Calculations on MnNi9Si2 in P4/mmm with r2SCAN yield an absorption of a small sphere in water (400 to 700 nm) of 15 μm²/μm³ and an absorption of a small sphere in water (700 to 1350 nm) of 3.5 μm²/μm³.
With r2SCAN, we obtain for Mg₂La₃Ca₂ in Cmmm a states at the Fermi level per eV per atom of its element (Ca 3d) of 0.76, a states at the Fermi level per eV per atom of its element (La 5d) of 1.29 and a states at the Fermi level per eV per atom of its element (La 4f) of 0.13.
With r2SCAN+rVV10, we obtain for CuRb₂Cl₅ in I4mm an energy above hull of 33 meV/atom, a cohesive energy of 3.03 eV/atom and a density of 3.05 g/cm³.
With r2SCAN, we obtain for the 99Ru Mössbauer spectrum of La3RuIn3Ge2 in P-62m an isomer shift against Ru metal (Ru) of -0.42 mm/s, a quadrupole coupling (Ru) of 0.06 mm/s, a field gradient Vzz (Ru) of 0.82 ×10²¹ V/m² and a field gradient's asymmetry (Ru) of 0.00.
Calculations on CuCoZr₂Ge₂ in P3m1 with r2SCAN yield a permittivity at 633 nm (ε1) of 15 and a permittivity at 633 nm (ε2) of 26.
Calculations on NH₄ScAs₂O₇ in P2₁/c with r2SCAN yield an energy above hull of 20 meV/atom, a cohesive energy of 4.45 eV/atom and a density of 3.03 g/cm³.
With r2SCAN, we obtain for Sr2Ca2Zn in I4/mmm a magnetisation of 0.010 T and a spin polarisation at Fermi level of -17 %.
Calculations on Pt₄La₃As₄ in Immm with r2SCAN yield a resistivity times mean free path along worst axis of 46.8 ×10⁻¹⁶ Ω m².
Calculations on ordered Sr₀.₅Ca₁.₅Sn in Pmc2₁ with r2SCAN yield a distance to the next valence band of 0.22 eV.
With r2SCAN, we obtain for TiCuAs2 in P4/nmm an electrons per atom (filled shells, Ti 3d) of 3.0, a band centre from the Fermi level (filled shells, Ti 3d) of -2.57 eV, an electrons per atom (filled shells, Cu 3d) of 9.7, a band centre from the Fermi level (filled shells, Cu 3d) of -3.69 eV, an electrons per atom (filled shells, As 4s) of 1.7 and a band centre from the Fermi level (filled shells, As 4s) of -11.90 eV.
With r2SCAN+rVV10, we obtain for FeNiRb₂S₄ in Fddd a magnetisation of 0.11 T.
Calculations on PdZr₆C₄ in Cmcm with r2SCAN yield an absorption of a small sphere in water (400 to 700 nm) of 16 μm²/μm³ and an absorption of a small sphere in water (700 to 1350 nm) of 6.8 μm²/μm³.